At the r2SCAN meta-GGA level, Li substituting for Si (LiSi) in alpha-quartz silica (remark: this charge state isn't settled) shows a nearest-neighbour Li–O distance, charge state +3 of 1.97 Å, a Δr(Li) from the lattice site, q = +3 of 2.38 Å, a nearest-neighbour Li–O distance, charge state +2 of 1.83 Å, a Δr(Li) from the lattice site, q = +2 of 2.15 Å, a nearest-neighbour Li–O distance, charge state 0 of 1.83 Å and a Δr(Li) from the lattice site, q = 0 of 1.52 Å.
According to ωB97M-V without VV10//ωB97X-D3(BJ), gaseous SnH2(C2H4) (name: (ethylene)dihydridotin) (remark: not checked against measurements) has a static electronic polarizability (α<sub>xx</sub> + α<sub>yy</sub> + α<sub>zz</sub>)/3 of 11.9 Å^3.
At the r2SCAN on r2SCAN+rVV10 geometries level, the reaction Hf-O + HBr → Hf-Br + H-O of one molecule with one Hf-O bond in glassy HfO<sub>2</sub> (single 2.17 Å bond chosen for low E<sub>TS</sub>, 7 O around the attacked Hf and 4 Hf around the leaving O, whose other bonds make 101°, 106° and 130° with this one) (remark: the same calculation in r2SCAN+rVV10 missed its lab check on reaction energies; a learned potential made the glass; other bonds change too; the search is unsure in glasses with a metal; the molecule splits at another bond first; the attacked bond doesn't fully break) shows a ΔE<sub>r</sub> with respect to the isolated gas molecule and the empty glass host (exothermic if < 0) of 1.62 eV.
According to scalar-relativistic Hartree-Fock, an isolated pair of neutral H and Co atoms (lowest electronic state found, relative to the separate atoms) (remark: not checked against measurements) has an interatomic potential energy U(r) at r = 0.25 Å of 399.3 eV, an interatomic potential energy U(r) at r = 0.3 Å of 259.2 eV, an interatomic potential energy U(r) at r = 0.35 Å of 173.7 eV, an interatomic potential energy U(r) at r = 0.4 Å of 119.5 eV, an interatomic potential energy U(r) at r = 0.45 Å of 84.39 eV and an interatomic potential energy U(r) at r = 0.5 Å of 61.01 eV.